Calculated properties

crystal & symmetry & system & method & calculated energy band gap [eV] \\
\hline
half-Heusler ScPtBi & - & - & DFT (PBE) & 0.0 \\
ZrTiN2 & P4/mmm & (110) surface, 6.6 Å film & vdW-DF & 0.0 \\
trigonal Li3Al2GaO6 & P31m & (10-10)-oriented surface, 4.6 Å thick layer & PW91 & 2.2 \\
wurtzite MgS & - & - & B3LYP & 5.0 \\